clean a-InGaZnO₄ slab, reaction AlCl3 → AlCl2* + Cl* (dissociative adsorption), A_cell = 1.16 nm² by r2SCAN+rVV10 (remark: one patch of a glass that a learned potential made) → product bond length r(Al–O) for the newly formed bond 1.80 angstrom, product bond length r(Cl–Zn) for the newly formed bond 2.28 angstrom
Cu substituting for one W atom at a depth of 3.1 Å in W(100) by rev-vdW-DF2 (remark: this method missed its lab check on pure metals) → E_sub (Cu replacing W, solid Cu and W as references) 1.54 eV, E_segr from a like site at 4.6 Å depth to this site (negative if exothermic) -0.10 eV
aqueous ring-opening hydrolysis of Si(NH₂)₂NH(SiH₂NH)₂ (a cluster representing silicon nitride) via H₃PO₄-assisted Si–N cleavage at Si(NH₂)₂-NH, 3 additional explicit water molecules, 1 M etchant, associative mechanism by LC-ωPBE-D3(BJ)/SMD//B3LYP-D4 (remark: this method missed its lab check; another path, with a much lower barrier, may be taken instead; ωB97M-V's Si-N barriers are far below those from measured etch rates) → free energy of activation ΔG_act (25 °C, max. rise from reactants or any prior minimum) 41.1 kJ mol⁻¹, log10 k (Eyring, per bond, k in s⁻¹, 25 °C, 1 M etchant) 5.6
O dangling bond (backed by one Si) with added H near the interface of SiO2 on Si(001) (model 4), 3.1 Å deep in a-SiO₂, measured from interface 2 by HSE06 (remark: one site in one model) → net spin moment, q = 0 0.00 Bohr magnetons
fluorinated β-Ga₂O₃(010) with 11.6 F/nm², reaction Ga(OCH3)* + F* + CH3OH(g) → Ga(OCH3)2* + HF(g) at a top Ga atom (originally bonded to 3 F and 2 O), 1.37 nm² slab cell by ωB97M-V//r2SCAN+rVV10 (remark: not checked against measurements; the surface is metastable, as it has a lower form) → energy change on ligand uptake -0.12 eV
atomic fluorine occupying a subsurface interstice of aluminum/iridium-terminated IrAl(110), energetically most favourable site 2.15–4.3 Å into the slab, at 2.0 F atoms per square nanometre by BEEF-vdW on rescaled rev-vdW-DF2 geometries (remark: the same calculation in rev-vdW-DF2 missed its lab check on pure metals) → E_abs of F (gas ref. HF − 0.5 H₂, exothermic negative) 4.69 eV
gas-phase reaction Mg(OiPr)2 + NH3 → Mg(NH2)(OiPr) + iPrOH by ωB97M(2)//PBE0-D3(BJ) (remark: not checked against measurements) → reaction enthalpy at 298 K 58.2 kJ mol⁻¹
Al in No. 225, stretched along [110], otherwise unconstrained by r2SCAN → transverse strain ε_[001] under an applied tensile strain of 1% -0.4 %, transverse strain ε_[001] under an applied tensile strain of 2.5% -0.9 %, transverse strain ε_[001] under an applied tensile strain of 5% -1.8 %, transverse strain ε_[001] under an applied tensile strain of 7.5% -2.8 %, transverse strain ε_[001] under an applied tensile strain of 10% -4.0 %, transverse strain ε_[001] under an applied tensile strain of 12.5% -5.3 %
gallium nitride (GaN), point defect V_Ga, charge -1, spin 1, about Cs symmetry, nucleus: Ga with 4 N at 1.86 to 1.98 Å, 3.85 Å from the atom with the most spin, mean of 2 alike by DD-PBE0 on HSE06 geometries → ⁶⁹Ga nuclear quadrupole coupling eQV_zz/h -27.3 MHz, Voronoi spin population of the atom 0.000 electrons
initially clean InP(110) with 6.1 adsorbed HBr molecules per nm², 1.47 nm² slab cell by r2SCAN+rVV10 (remark: a rebuilt layer, which a real surface needn't reach; from a provisional projection) → mean In–P back-bond ICOHP on the unmodified surface (bonds that stay intact, surface In later lifted and bonded to 3 added Br) -5.07 eV, mean post-modification ICOHP of the unbroken back bonds to phosphorus for a lifted surface indium atom bonded to 3 of the added bromine atoms -4.00 eV
dissociative ionization of gaseous TiCl(NH₂) to TiCl⁺ + NH₂ + 2e⁻ by electron impact by CCSD(T)//ωB97X-D3(BJ) (remark: not checked against measurements) → Eth (thermochemical, 0 K) 11.20 eV
methylated amorphous SiO2 (a model of SiOCH), with 2.8 Si-CH3 and 1.4 OH per nm², reaction OH* + PhCOOH → C7H5O2* + H2O (PhCOOH = benzoic acid), 1.45 nm² cell by HSE06-D3(BJ)//r2SCAN+rVV10 (remark: r2SCAN+rVV10 missed its lab check on barriers; one patch of a glass that a learned potential made; the slab may have a lower form) → ETS − EIS, with the adsorbed state as initial state (IS) 1.11 eV, transition-state energy relative to the separated reactants 0.17 eV